Calculated properties

Ba2VInAl2S8 (P-42m)
functional: PBEsol
stiffness matrix element C44: 11.78 GPa
largest single-site spin moment (m_max): 1.703 μB
ν_VRH: 0.296
polycrystalline longitudinal sound velocity: 3.989 km s⁻¹
vt (polycrystal): 2.145 km s⁻¹
Debye temperature (elastic): 241.0 K

PbGe7 (P-4m2)
functional: PET-OMat-S (machine-learned potential)
stiffness matrix element C44: 38.71 GPa
ν_VRH: 0.247
polycrystalline longitudinal sound velocity: 3.982 km s⁻¹
vt (polycrystal): 2.307 km s⁻¹
Debye temperature (elastic): 256.6 K

CoNi3Au3In3 (P3m1)
functional: SevenNet-l3i5 (machine-learned potential)
stiffness matrix element C44: 23.10 GPa
ν_VRH: 0.389
polycrystalline longitudinal sound velocity: 3.532 km s⁻¹
vt (polycrystal): 1.504 km s⁻¹
Debye temperature (elastic): 195.3 K

CaPbTe2 (P4/mmm)
functional: vdW-DF-cx
remark: doubtful: the differences between the cells may be largely numerical noise or rounding
stiffness matrix element C44: 16.19 GPa